First-principles data

PdTeSe (space group P2₁3, cubic) / DFT-r2SCAN / density 7.68 g/cm³ / cohesive energy 3.26 eV/atom / states at Fermi level 0.593 per eV per atom
Ga₄Re (space group Im3̄m, cubic) / DFT-r2SCAN / density 8.11 g/cm³ / energy above competing phases -68 meV/atom / cohesive energy 3.92 eV/atom / states at Fermi level 0.36 per eV per atom
BiAu₂Ca₂Sb (space group P3m1, trigonal) / DFT-r2SCAN / formation energy -0.8 eV/atom
Li3AuS2 (space group Ibam) / r²SCAN+rVV10 / lowest optical vibration at Γ 63 cm⁻¹ / highest vibration at Γ, with the longitudinal shift 435 cm⁻¹